With PBEsol, we obtain for the ZrHfC₂ (101̄0) surface (R3̄m, #166) (5.7 Å film) a density of states within about 0.2 eV of the Fermi level of 0.696 states/eV per atom.